compound & symmetry & case & method & remark & result \\
\hline
monoclinic zirconium(IV) oxide & P2$_{1}$/c & zirconium-site lanthanum, spin-polarized, total moment 1 μB at charge state 0 and 0 μB at charge state -1 & r²SCAN & the same atoms are lower as another defect; the host also self-traps holes; such energies were too low in their lab check & vertical valence-band-to-defect transition energy, initial charge 0 1.37 eV \\
monoclinic HfO2 & P21/c & Mg on Hf's site next to a vacancy of O, on the O site with 3 Hf neighbours at a mean 2.08 Å, net spin 0 μB at charge +2 and 1 μB at charge +1 & DD-r2SCAN & one charge is never the lowest (negative U); the host also self-traps holes; such values missed their lab check & vertical valence-band-to-defect transition energy, initial charge +2 5.67 eV \\